Crystal; Space group; Case; Functional; Remark; Result
amorphous InGaZnO_x (In/Ga/Zn molar ratio 1/3/2); -; "H atom (of a hydroxyl; nearest O at 0.980 and 2.00 Å; its O has Ga at 1.92 Å (which has 5 O), In at 2.18 Å (5 O)) at interstitial H (charge +1; as a hydroxyl; nearest metals Ga at 2.5 Å, In at 2.6 Å, Zn at 2.7 Å, Ga at 2.9 Å and Ga at 3.3 Å)"; r2SCAN meta-GGA; "such values missed their lab check, which had only other elements; a learned potential made the glass"; "quadrupole coupling C_Q of ²H 0.249 MHz; field-gradient asymmetry η 0.08"
HfN; Fm-3m; Ni migration by the vacancy mechanism, on Hf's site, paired with a vacancy of Hf; r2SCAN meta-GGA; not checked against measurements; solute-vacancy binding energy (positive if they attract) -0.03 eV
Ru (0001), bare; -; "reaction Ru(tmm)(CO)3 → C7H5O3Ru* + H* (by C-H scission; Ru(tmm)(CO)3 = tricarbonyl(trimethylenemethane)ruthenium) at a full inhibitor layer of HCOOH (bound by HCOOH → CHO2* + ½ H2; 7.6 per nm²), less one molecule per cell,, at a gas pressure of 10 Pa, in a 1.57 nm² simulation cell"; transition-state theory on r2SCAN+rVV10; "not checked against measurements; an unconfirmed saddle; assumes that the H is carried off; the inhibitors move aside, over an unknown barrier; with estimated vibrations"; "log10 of the net rate per site in s⁻¹, ignoring competing reactions (150 °C) -12.0; log10 of the net rate per site in s⁻¹, ignoring competing reactions (250 °C) -9.9; log10 of the net rate per site in s⁻¹, ignoring competing reactions (350 °C) -8.5"
TiCl4 adsorbed on the fluorinated wurtzite ZnO(10-10) surface with a surface F density of 11.9 nm⁻²; -; adsorbed as the whole molecule, 0.75 per square nanometre; ωB97M-V//r2SCAN+rVV10; "not checked against measurements; partly dissociated, with a bond stretched by over 18%; the surface is metastable, as it has a lower form; at best metastable, as a reacted form is lower in r2SCAN+rVV10; a bond of the surface opens"; adsorption energy (negative if bound) -1.83 eV
oxygen vacancy with 2 incorporated fluorine atoms near the interface of amorphous Al2O3 on amorphous InGaZnO4; -; 1.6 Å into the a-InGaZnO4 from interface 2; HISS; "one site in one model; includes a wider rearrangement of the stack; a lower structure may be missing; not checked against measurements"; "binding energy (positive if bound) relative to 2 free F atoms (Fermi level at the VBM of amorphous InGaZnO4) 2.20 eV; binding energy (positive if bound) relative to 2 free F atoms (Fermi level at mid-gap of amorphous InGaZnO4) 5.75 eV"
(001)-(2×1) surface of Si with a Ge surface layer one atom thick, clean away from the reaction site; -; "reaction GeH2* → GeH* + H* (decomposition of an adsorbed fragment; the group's H moves to a surface Ge atom that is bonded to its site) bridging neighbouring atoms of two dimers in one row (Ge and Ge), surface supercell of 2.36 nm²"; transition-state theory on HSE06-D3(BJ)//r2SCAN+rVV10; "r2SCAN+rVV10 missed its lab check on barriers; a lower path may exist; the reference surface relaxed to a lower form"; "log10 of the rate constant of crossing the barrier in s⁻¹ (400 °C) 4.9; log10 of the rate constant of crossing the barrier in s⁻¹ (600 °C) 6.8; log10 of the rate constant of crossing the barrier in s⁻¹ (800 °C) 8.0; log10 of the rate constant of crossing the barrier in s⁻¹ (1000 °C) 8.8"
pair of neutral Li and Rh atoms in vacuum; -; lowest-energy spin-unrestricted solution found; scalar-relativistic r2SCAN; -; "expectation value of S² (0.8 Å apart) 0.00; expectation value of S² (0.9 Å apart) 0.00; expectation value of S² (1 Å apart) 0.00; expectation value of S² (1.1 Å apart) 0.00; expectation value of S² (1.2 Å apart) 0.00; expectation value of S² (1.3 Å apart) 0.00"
SiMe3Cl adsorbed on bare NiAl(110); -; coverage 1.08 per nm², intact; r2SCAN+rVV10; -; "shortest nonbonded distance from adsorbate Cl to surface Al 3.19 Å; largest change in Si-Cl bond length on adsorption 0.023 Å"